{"formula": "Ba2AgOsO6", "sg": "I4/m, #87", "xc": "r2SCAN meta-GGA", "energy above the convex hull [meV per atom]": 40, "cohesive energy [eV per atom]": 5.08, "ρ_calc [g cm⁻³]": 7.47, "formation energy E_f calculated with spin–orbit coupling (SOC) [eV per atom]": -1.875}
{"formula": "CeCuPH", "sg": "P-3m1, #164", "xc": "r2SCAN meta-GGA", "E_f [eV per atom]": -1.0}
{"formula": "Cu2AuF8", "sg": "P-1", "xc": "r2SCAN+rVV10", "E_f [eV per atom]": -1.5}
{"formula": "Sr2(C2HO4)2(C2O4)·2H2O", "sg": "P21/c, #14", "xc": "r2SCAN+rVV10", "CBM effective mass [m0]": 3.60}